Computed values

crystal & symmetry & method & density of states within about 0.2 eV of the Fermi energy [states/eV per atom] & ⟨v$_F$⟩ [10⁵ m/s] \\
\hline
Cd2STe & R-3m & PBEsol & 0.252 & 5.383 \\